Simulation summary

We ran HISS on the (100) surface of RuIn3 in Pnma (7.3 Å film) and found that its density of states within about 0.2 eV of the Fermi energy is 0.323 states/eV per atom.
We ran WC on a (001)-oriented surface of MgEr2 in I4/mmm (film thickness 6.6 Å) and found that its density of states within about 0.2 eV of the Fermi energy is 12.47 states/eV per atom, its electron spin polarization in an energy window around E_F is -94.07 % and its max. atomic spin moment m_s is 2.286 μB.
We ran r2SCAN on the (100) surface of Zr2PtSi2 in Immm (7.6 Å film) and found that its density of states within about 0.2 eV of the Fermi energy is 0.685 states/eV per atom.
When a sheet of Ag2RhCl6 in R-3 (1 layer) is calculated with r2SCAN+D3(BJ), the density of states within about 0.2 eV of the Fermi energy is 1.302 states/eV per atom.
When Sc3Ni2Ga in P4/mmm is calculated with PBEsol, the density of states within about 0.2 eV of the Fermi energy is 0.662 states/eV per atom, the shear modulus (VRH average) is 52.41 GPa, the VRH Young's modulus is 135.1 GPa, the c11 is 174.1 GPa, the c12 is 70.88 GPa and the c13 is 79.59 GPa.
When a (100)-oriented surface of KAgF5 in C2/m (film thickness 4.2 Å) is calculated with r2SCAN, the density of states within about 0.2 eV of the Fermi energy is 0.069 states/eV per atom.
We ran HISS on a (110)-oriented surface of Co2NiCu2 in I4mm (film thickness 6.9 Å) (remark: doubtful: the cells may be in different spin or electronic states, so their differences needn't come from the stated change) and found that its density of states within about 0.2 eV of the Fermi energy is 0.177 states/eV per atom, its electron spin polarization in an energy window around E_F is -3.91 % and its max. atomic spin moment m_s is 1.957 μB.
We ran r2SCAN+rVV10 on a (10-10)-oriented surface of ScNi2Sb in P6_3/mmc (film thickness 7.2 Å) and found that its density of states within about 0.2 eV of the Fermi energy is 0.642 states/eV per atom.
When a (110)-oriented surface of WPtNi in I4mm (film thickness 5.8 Å) is calculated with r2SCAN, the density of states within about 0.2 eV of the Fermi energy is 0.921 states/eV per atom.
We ran HISS on the (10-10) surface of BaIrGa2 in R-3m (12.3 Å film) and found that its density of states within about 0.2 eV of the Fermi energy is 0.408 states/eV per atom.
We ran TASK on a (101)-oriented surface of Mg3PtAu2 in P4/mmm (film thickness 9.1 Å) and found that its density of states within about 0.2 eV of the Fermi energy is 0.296 states/eV per atom.
We ran HSEsol on Mg3PdZn in C2/m and found that its density of states within about 0.2 eV of the Fermi energy is 0.248 states/eV per atom.
We ran LDA on VRh2Ga in P4/mmm and found that its density of states within about 0.2 eV of the Fermi energy is 0.671 states/eV per atom and its average electron speed at the Fermi level is 4.473 10⁵ m/s.
We ran optB88-vdW on the (0001) surface of MnIr2Al4 in R-3m (20.1 Å film) and found that its density of states within about 0.2 eV of the Fermi energy is 0.425 states/eV per atom, its electron spin polarization in an energy window around E_F is -38.51 % and its max. atomic spin moment m_s is 2.979 μB.
We ran LDA on a (110)-oriented surface of MgHfNiZn in F-43m (film thickness 8.9 Å) and found that its density of states within about 0.2 eV of the Fermi energy is 0.664 states/eV per atom.
We ran LDA on the (001) surface of AgCuAu2Sn2 in Immm (20.3 Å film) (remark: doubtful) and found that its density of states within about 0.2 eV of the Fermi energy is 0.425 states/eV per atom.
When Ti4Nb3 in I4/mmm is calculated with OFR2, the density of states within about 0.2 eV of the Fermi energy is 1.814 states/eV per atom.
We ran r2SCAN on a (10-10) film of La3Pd6Zn2Al (about 10 Å thick (on the ordered crystal's own axes)) and found that its density of states within about 0.2 eV of the Fermi energy is 0.542 states/eV per atom.
When the (001) surface of Ti2TaSi6 in C222 (6.5 Å film) is calculated with PBEsol, the density of states within about 0.2 eV of the Fermi energy is 0.977 states/eV per atom.
We ran PBEsol on a (100)-oriented surface of NbSn2 in I4/mmm (film thickness 9.1 Å) and found that its density of states within about 0.2 eV of the Fermi energy is 0.845 states/eV per atom.
When a (110)-oriented surface of HfTi2V2N5 in I4/mmm (film thickness 8.5 Å) is calculated with optPBE-vdW, the density of states within about 0.2 eV of the Fermi energy is 0.598 states/eV per atom.
When a (110)-oriented surface of ScTiCu4Al2 in I4_1/amd (film thickness 8.6 Å) is calculated with HSE06, the density of states within about 0.2 eV of the Fermi energy is 0.408 states/eV per atom.
We ran r2SCAN on the (10-10) surface of Pd5Sn in R32 (6.9 Å film) (remark: doubtful) and found that its density of states within about 0.2 eV of the Fermi energy is 0.956 states/eV per atom.
When a (001)-oriented surface of Ca8Y in I4/mmm (film thickness 5.4 Å) is calculated with LDA (remark: doubtful), the density of states within about 0.2 eV of the Fermi energy is 1.544 states/eV per atom.
When a (110)-oriented surface of In3SnBi in C2/m (film thickness 8.3 Å) is calculated with HSE12s+SOC, the density of states within about 0.2 eV of the Fermi energy is 0.361 states/eV per atom.
When the (100) surface of NbCrTe5 in P21/m (8.8 Å film) is calculated with HISS, the density of states within about 0.2 eV of the Fermi energy is 0.279 states/eV per atom, the electron spin polarization in an energy window around E_F is 38.23 % and the max. atomic spin moment m_s is 3.261 μB.
We ran HSE06 on a (101)-oriented surface of Ta2Sn in I4/mmm (film thickness 9.8 Å) and found that its density of states within about 0.2 eV of the Fermi energy is 0.684 states/eV per atom.
When a (100)-oriented surface of ZrCuSi2 in P4/nmm (film thickness 7.4 Å) is calculated with r2SCAN (remark: doubtful), the density of states within about 0.2 eV of the Fermi energy is 0.506 states/eV per atom.
When a (11-20) surface slab of TiAgIn (thickness t ≈ 9 Å) is calculated with PBEsol, the density of states within about 0.2 eV of the Fermi energy is 0.971 states/eV per atom.
When a (100)-oriented surface of Ni2CuAl in I4/mmm (film thickness 7.4 Å) is calculated with mBEEF, the density of states within about 0.2 eV of the Fermi energy is 0.506 states/eV per atom.
We ran AM05 on a (010)-oriented surface of La2NiAu2 in C2/m (film thickness 8.0 Å) and found that its density of states within about 0.2 eV of the Fermi energy is 0.681 states/eV per atom.
We ran r2SCAN on a (001)-oriented surface of Ta5Mo2 in C2/m (film thickness 21.5 Å) and found that its density of states within about 0.2 eV of the Fermi energy is 0.806 states/eV per atom.